First-principles data

| Crystal | Space group | Theory | K$_0$ [GPa] |
|---|---|---|---|
| FeNi3 | Pmmm | DFT (r2SCAN) | 209 |
| CaZrV2O8 | I-4m2 | DFT (r2SCAN) | 147 |
| Mg$_2$Au$_6$Ga intermetallic | P4$_2$/mnm | DFT (r2SCAN) | 119 |
| MgTaPd$_6$ intermetallic | P4/mmm | DFT (r2SCAN) | 180 |
| BaSr$_5$Mg$_4$ intermetallic | P4/mmm | DFT (r2SCAN) | 16 |
| Hf$_4$RhGa intermetallic | I422 | DFT (r2SCAN) | 139 |
| Sc$_3$CoRu$_2$Sn$_3$ intermetallic | P-62m | DFT (r2SCAN) | 128 |
| TaNb$_3$Ni$_2$ intermetallic | Fmm2 | DFT (r2SCAN) | 210 |
| TlV$_3$O$_8$ (thallium vanadium oxide) | P2$_1$/m | DFT (r2SCAN) | 32 |
| pseudocubic Si$_3$P$_4$ | P-43m | DFT (r2SCAN) | 78 |
| AgGa6Sn | P-1 | DFT (r2SCAN) | 60 |
| Y2MnC2 | C2/m | DFT (r2SCAN) | 102 |